Calculations on HfCp(NMe2)3 adsorbed on amorphous HfO2 with 6.7 OH per nm² (coverage 0.84 per nm², intact) with r²SCAN+rVV10 (remark: one small patch, and a learned potential made the glass; at best metastable, as a reacted form is lower in r2SCAN+rVV10; a bond of the surface opens) yield a shortest bond length between an N atom of the adsorbate and an Hf atom of the surface of 2.33 Å, a shortest bond length between an Hf atom of the adsorbate and an O atom of the surface of 2.14 Å, a length of the shortest O-H···N H-bond, measured from the surface H atom to the acceptor of 1.78 Å, a largest change in Hf-N bond length on adsorption of 0.257 Å, a largest change in Hf-C bond length on adsorption of 0.081 Å and a largest change in C-N bond length on adsorption of 0.027 Å.